First-principles data

gaseous ZrOF2, name: difluorooxozirconium | ωB97M-V without VV10//ωB97X-D3(BJ) (remark: not checked against measurements) | electronic contribution to the mean static polarizability 5.28 Å3
gaseous Pb(OH)3, name: trihydroxolead | ωB97M-V without VV10//ωB97X-D3(BJ) (remark: not checked against measurements) | electronic contribution to the mean static polarizability 9.55 Å3
gaseous Cr(CO)3, name: tricarbonylchromium | ωB97M-V without VV10//ωB97X-D3(BJ) (remark: not checked against measurements; a ground state's spin is unsure) | electronic contribution to the mean static polarizability 15.1 Å3
gaseous HfI(NMe2)2, name: bis(dimethylamido)iodohafnium | ωB97M-V without VV10//ωB97X-D3(BJ) (remark: not checked against measurements) | electronic contribution to the mean static polarizability 23.2 Å3
gaseous Si(CF3)F, name: fluoro(trifluoromethyl)silicon | ωB97M-V without VV10//ωB97X-D3(BJ) (remark: not checked against measurements) | electronic contribution to the mean static polarizability 6.65 Å3
gaseous GeCl(NH2)2, name: diamidochlorogermanium | ωB97M-V without VV10//ωB97X-D3(BJ) (remark: not checked against measurements) | electronic contribution to the mean static polarizability 10.1 Å3
gaseous TiClBr, name: bromochlorotitanium | ωB97M-V without VV10//ωB97X-D3(BJ) (remark: not checked against measurements) | electronic contribution to the mean static polarizability 10.8 Å3
gaseous MoCl3(OEt), name: trichloro(ethoxo)molybdenum | ωB97M-V without VV10//ωB97X-D3(BJ) (remark: not checked against measurements) | electronic contribution to the mean static polarizability 17.2 Å3